Computed values

Crystal & Symmetry & Functional & Result \\
\hline
monoclinic SnHg3Te2Cl6 & C2/m & r2SCAN+rVV10 shifted to the HSE06 gap & refractive index at 589 nm normal to the ab plane 2.27; index of refraction along b at a wavelength of 589 nm 2.52; refractive index along the a axis at 589 nm 2.83 \\
monoclinic TmDy2Li3Se6 & C2/m & r2SCAN shifted to the HSE06 gap & refractive index at 589 nm normal to the ab plane 2.53; refractive index along the a axis at 589 nm 2.68; index of refraction along b at a wavelength of 589 nm 2.68 \\
Rb2Cr2GeSe6 & C2/m & r2SCAN+rVV10 shifted to the HSE06 gap & index of refraction at 38° to the a-axis for a wavelength of 589 nm 2.80; n at 589 nm along the indicatrix axis 35° from the crystallographic c axis 2.79; refractive index at 589 nm for light polarized at 43° to b 2.87 \\
tetragonal SnCs2I5Br & I4mm & r2SCAN+rVV10 shifted to the HSE06 gap & refractive index at 589 nm (E ⊥ c) 2.24; n (E ∥ c, λ = 589 nm) 2.15 \\
monoclinic C10H8Cl2CuN2 & C2/c & r2SCAN+rVV10 shifted to the HSE06 gap & n at 589 nm along the indicatrix axis 27° from the crystallographic c axis 1.61; index of refraction along b at a wavelength of 589 nm 2.00; index of refraction at 48° to the a-axis for a wavelength of 589 nm 2.16 \\
Cs2KPu3O12 & R-3m & r2SCAN shifted to the HSE06 gap & refractive index at 589 nm (E ⊥ c) 2.43; n (E ∥ c, λ = 589 nm) 2.08 \\
orthorhombic ZnLuKS3 & Cmcm & r2SCAN shifted to the HSE06 gap & refractive index along the a axis at 589 nm 2.29; index of refraction along b at a wavelength of 589 nm 2.17; n (E ∥ c, λ = 589 nm) 2.29 \\
orthorhombic V2NaO5 & Pmn2_1 & r2SCAN+U shifted to the HSE06 gap & refractive index along the a axis at 589 nm 2.15; index of refraction along b at a wavelength of 589 nm 2.19; n (E ∥ c, λ = 589 nm) 4.60 \\